Calculated properties

Compound & Space group & Method & Result \\
\hline
AlBS₃ & #36 & r2SCAN+rVV10 shifted to the HSE06 gap & optical absorption edge at 1 μm⁻¹ (direct transitions only) 3.66 eV; calculated absorption edge offset above E_g 0.45 eV; optical absorption edge at 10 μm⁻¹ (direct transitions only) 4.98 eV; linear absorption coefficient (direct transitions, 589 nm) 0.00 per μm; ideal solar cell efficiency for a 0.5 μm thick absorber with direct absorption only 0.7 % \\
Na2CaNpBr8 & P2/m & r2SCAN+rVV10 shifted to the HSE06 gap & 589 nm refractive index along an indicatrix axis inclined at 19° to a 1.90; refractive index along the b axis at 589 nm 1.92; n at 589 nm along the indicatrix axis 22° from the crystallographic c axis 1.93 \\
RbBaCrF6 & Imma & r2SCAN+U & absolute value of eQV_zz/h at the barium nucleus 60.5 MHz; highest ν_NQR(Ba) 30.8 MHz; EFG tensor eigenvalue V_zz for Cr 7.30 ×10²¹ V/m²; quadrupole asymmetry parameter for chromium 0.00; absolute value of eQV_zz/h at the chromium nucleus 26.5 MHz; highest ν_NQR(Cr) 13.2 MHz \\
K₂FeS₂F & #164 & r²SCAN & electron eff. mass (ab plane) 2.9 m_e \\
Y₂Au₂Zn₁₅ & #166 & r²SCAN & electronic density of states N(E_F) with SO coupling 0.32 per eV per atom \\
C10H10N2S6 & P-1 & r2SCAN+rVV10 & nearest-neighbour bond length d(C–H) 1.09 Å; nearest-neighbour bond length d(C–N) 1.37 Å; nearest-neighbour spacing d(C–C) 1.38 Å; nearest-neighbour bond length d(C–S) 1.64 Å \\
NaVTcS₃ & #2 & r2SCAN shifted to the HSE06 gap & calculated absorption edge offset above E_g 0.04 eV; optical absorption edge at 10 μm⁻¹ (direct transitions only) 1.02 eV; linear absorption coefficient (direct transitions, 589 nm) 31 per μm; ideal solar cell efficiency for a 0.5 μm thick absorber with direct absorption only 29.1 % \\
Ta5GaP2 & I4/mcm & r²SCAN & worst-axis resistivity scaling figure of merit ρ_0 × λ 14.9 ×10⁻¹⁶ Ω m² \\
HgInTeI & #156 & r2SCAN+rVV10 & mean atoms-in-molecules (AIM) charge on Hg 0.10 e; mean atoms-in-molecules (AIM) charge on In 0.77 e; mean atoms-in-molecules (AIM) charge on Te -0.53 e; mean atoms-in-molecules (AIM) charge on I -0.33 e \\
Fe4AlGe & C2/m & r²SCAN & saturation magnetisation μ_0M_s 1.57 T; spin polarisation P(E_F) -30 % \\
K₃YSb₂Se₆ & #12 & r2SCAN+rVV10 & calculated E_g^dir (with SOC) 1.70 eV \\
Mn₂Ni₃Zn & #123 & r²SCAN & electron occupation of the 3d subshell per manganese atom 5.7; barycentre of the filled part of the Mn 3d band referenced to the Fermi energy -2.96 eV; electron occupation of the 3d subshell per nickel atom 8.9; barycentre of the filled part of the Ni 3d band referenced to the Fermi energy -2.57 eV; electron occupation of the 3d subshell per zinc atom 10; barycentre of the filled part of the Zn 3d band referenced to the Fermi energy -7.55 eV \\